First-principles data

crystal, symmetry, case, method, calculated VBM–CBM gap [eV]
ZrMnGe, P-62m, spins up-up-down, MS-PBEl, 0.0